Computed values

Formula & Symmetry & Case & Functional & Remark & Result \\
\hline
tetragonal (P42/nmc) ZrO2 with Ti on 12.5% of the cation sites & - & clamped to the polar phase's (111) plane at +2% biaxial strain, in its own lowest orientation, one quasi-random Zr28Ti4O64 cell & r²SCAN+rVV10 & the tetragonal cell is distorted, and is tetragonal only on average & average first-shell bond length of Zr 2.131 Å \\
fluorinated anatase TiO₂(101) bearing F at 5.2 terminal and 5.2 bridging sites per nm² & - & C atom (bonded to 3 H and C) of intact adsorbed EtOH, adsorption density 0.86 nm⁻² & r²SCAN+rVV10 & - & interatomic distance between bonded C and H atoms 1.09 Å; r(C-C) 1.51 Å; vertical distance above the highest heavy atom of the adsorbate-free surface 2.1 Å \\
orthorhombic HfO₂ & Pca2₁, #29 & Si_Hf-Zr_Hf complex, charge -1, spin 1/2, about C1 symmetry, nucleus: Zr with 7 O at 2.06 to 2.26 Å, part of the defect, 3.26 Å from the atom with the most spin & r²SCAN on HSE06 geometries & the electron may be partly the host's own & e²qQ/h (⁹¹Zr) 25.6 MHz; integrated spin magnetization in the atom's Voronoi volume 0.008 electrons \\
α-Al₂O₃ & - & Re_Al, spin-polarized, total moment 3 μB at charge state +1 and 2 μB at charge state 0 & r2SCAN & such energies were too low in their lab check & photon energy of vertical emission on electron capture at charge +1, if radiative 2.04 eV; vertical excitation energy from the defect level to the CBM, initial charge state 0 4.16 eV; vertical emission energy for radiative hole capture at charge state 0 3.00 eV; Franck-Condon photoionization energy for hole release from charge +1 5.11 eV \\